| Crystal | Symmetry | Theory | Remark | ω_max(Γ) [cm⁻¹] |
|---|---|---|---|---|
| CdSrCrBiSe6 | F-43m, No. 216 | SevenNet-l3i5 (machine-learned potential) | without LO-TO splitting | 220 |